Crystal & System & Method & Remark & Electromechanical coupling factor kt² [%] \\
\hline
wurtzite GaN alloyed with Yb at 25% of the cation sites & stress-free, one quasi-random Ga36Yb12N48 cell & hybrid DFT (HSE06) & not checked against measurements & 8.0 \\
w-AlN & (0001) film at +2% biaxial strain & DFT (LDA) & the same calculation in r2SCAN+rVV10 missed its lab check & 13.6 \\
wurtzite Al0.83Sc0.17N alloyed with Ga at 8.33% of the cation sites & stress-free, one quasi-random Al36Sc8Ga4N48 cell & DFT (PBEsol) & the same calculation in r2SCAN+rVV10 missed its lab check & 11.9 \\
wurtzite-structure AlN containing 2.08 at.% lithium and 4.17 at.% hafnium relative to total cations & stress-free, one quasi-random Al45Hf2LiN48 cell & hybrid DFT (HSE06) & the same calculation in r2SCAN+rVV10 missed its lab check & 9.5 \\